DFT results

PBEsol predicts that CuAu2Zn (space group P4mm) has an elastic stiffness constant C44 of 67.31 GPa, an isotropically averaged Drude plasma energy of 8.051 eV, an intraband plasma frequency ωp (E ∥ ab) of 8.180 eV, a Drude ħω_p (c-axis component) of 7.786 eV, a ρ × λ (directional average) of 8.878 10⁻¹⁶ Ω m² and a basal-plane ρλ of 8.515 10⁻¹⁶ Ω m².

rVV10 predicts that ordered Cd0.5Hg0.5Se (space group R3m) (remark: without LO-TO splitting) has a highest-frequency Γ mode without LO–TO splitting of 179 cm⁻¹.

PET-OMat-S (machine-learned potential) predicts that D022 VAl3 (+4.5% shear strain between [100] and [001]) has a lowest ω_opt(Γ) (< 0 if imaginary) of 217.9 cm⁻¹.

DD-RSH-CAM predicts that AuAlS2 (space group P4_2/m) has a calculated energy band gap of 5.06 eV.

SCAN predicts that RuPt (space group P4/mmm) has a mean atomic volume of 14.0 Å³ per atom.

PBEsol predicts that Sc2InYN4 (space group C2/m) (remark: without LO-TO splitting) has a highest-frequency Γ mode without LO–TO splitting of 594 cm⁻¹.

PBEsol gives Co3CuAl2 (space group P4mm) a cell parameter a of 2.793 Å, a c of 8.744 Å, a crystallographic density Dx of 7.166 g/cc, a mean nearest-neighbour distance of 2.425 Å and a mean bond length at the Cu site for 14-fold coordination of 2.635 Å.

PBEsol gives CdAlAsTe (space group R3m) a conduction-band effective mass of 0.06 mₑ.